Simulation summary

Ni4Hf4Si3Ge in P-43m, cubic by DFT-r2SCAN (remark: doubtful: it includes the strain energy of another functional's geometry) → energy of mixing from HfNiSi and HfNiGe in the F-43m structure -0.103 meV/atom